Compound, Space group, Theory, Result, lab value
TaTiRu10, Imm2, r2SCAN, density 12.23 g/cm³; mean distance to the nearest neighbour 2.667 Å; lattice constant a 8.198 Å; lattice constant b 8.672 Å; lattice constant c 4.735 Å; mean distance from Ta to its 12 nearest neighbours 2.728 Å, -
ZnPt₅, "C2/m, no. 12", r2SCAN, density 19.23 g/cm³; mean distance to the nearest neighbour 2.716 Å; lattice constant a 9.229 Å; lattice constant b 2.758 Å; lattice constant c 7.805 Å; β of the conventional cell 115.2 °, -
Ga₅N₄, "R3̄m, no. 166", r2SCAN+D3(BJ), density 7.288 g/cm³; mean distance to the nearest neighbour 2.112 Å; lattice constant a 2.988 Å; lattice constant c 35.77 Å; mean distance from the Ga site to its first shell of neighbours 2.113 Å, -
MgYScCo₂, "I4̄m2, no. 119", r2SCAN, density 4.980 g/cm³; mean distance to the nearest neighbour 2.534 Å; lattice constant a 4.086 Å; lattice constant c 11.03 Å; mean distance from the Co site to its 5 nearest neighbours 2.547 Å, -
La₂MgScNi₄Ga₄, "C2/m, no. 12", PBEsol, density 6.724 g/cm³; mean distance to the nearest neighbour 2.604 Å; lattice constant a 15.57 Å; lattice constant b 4.226 Å; lattice constant c 7.316 Å; β of the conventional cell 118.0 °, -
Zn3PtSn8, Pm-3m, r2SCAN, density 7.640 g/cm³; mean distance to the nearest neighbour 2.843 Å; lattice constant a 6.630 Å; mean distance from the Pt site to its 8 nearest neighbours 2.830 Å, -
HgGa₄P₄Te, "R3m, no. 160", r2SCAN, density 5.367 g/cm³; mean distance to the nearest neighbour 2.406 Å; lattice constant a 3.944 Å; lattice constant c 50.36 Å; mean distance from the P site to its 4 nearest neighbours 2.394 Å, -
Sc₂S₃, "P2₁/m, no. 11", r2SCAN, density 2.832 g/cm³; mean distance to the nearest neighbour 2.510 Å; lattice constant a 6.446 Å; lattice constant b 3.719 Å; lattice constant c 9.299 Å; β of the conventional cell 101.7 °, Sc2S3 (Fddd): density = 2.91 g/cm³
K₂SCl₄I₂, "I4/m, no. 87", r2SCAN, density 2.994 g/cm³; mean distance to the nearest neighbour 2.640 Å; lattice constant a 7.354 Å; lattice constant c 10.38 Å; mean distance from I to its nearest neighbour 2.733 Å, -
Ag5Sn2, P4/mmm, r2SCAN, density 9.014 g/cm³; mean distance to the nearest neighbour 2.875 Å; lattice constant a 4.266 Å; lattice constant c 7.864 Å; mean distance from the Ag site to its first shell of neighbours 2.964 Å, -
SnPbO₃, "R3, no. 146", PBEsol, density 7.071 g/cm³; mean distance to the nearest neighbour 2.113 Å; lattice constant a 5.522 Å; mean distance from Pb to its 3 nearest neighbours 2.221 Å; mean distance from Sn to its 3 nearest neighbours 2.100 Å, SnPbO3 (phase not stated): density = 8.1 g/cm³
Ba₂Pt₃, "R3̄m, no. 166", r2SCAN, density 10.05 g/cm³; mean distance to the nearest neighbour 2.934 Å; lattice constant a 4.432 Å; lattice constant c 25.05 Å; mean distance from the Pt site to its first shell of neighbours 2.872 Å, -